Calculations on a regular Si-Si bond with added H and F near the interface of SiO2 on Si(001) (model 3) (1.6 Å from interface 1 on the Si side) with HISS (remark: one site in one model; its depth differs with its charge; not checked against measurements) yield a binding energy (positive if bound) relative to a free H atom and a free F atom (charge 0 before and after) of 6.89 eV, a binding energy (positive if bound) relative to a free H atom and a free F atom (Fermi level at the VBM of Si) of 6.89 eV, a binding energy (positive if bound) relative to a free H atom and a free F atom (Fermi level at mid-gap of Si) of 6.89 eV and a binding energy (positive if bound) relative to a free H atom and a free F atom (Fermi level at the CBM of Si) of 6.89 eV. With HISS, we obtain for an N vacancy with added H and F near the interface of Al2O3 on GaN(0001) (1.5 Å into the GaN from its (0001) gallium-face interface with Al2O3 (interface 1)) (remark: one site in one model; the defect moves or rebonds away from this site; includes a wider rearrangement of the stack; a lower state of another sort isn't counted; its depth differs with its charge; not checked against measurements) a binding energy (positive if bound) relative to a free H atom and a free F atom (charge +3 before and after) of 6.63 eV and a binding energy (positive if bound) relative to a free H atom and a free F atom (Fermi level at the VBM of GaN) of 6.63 eV.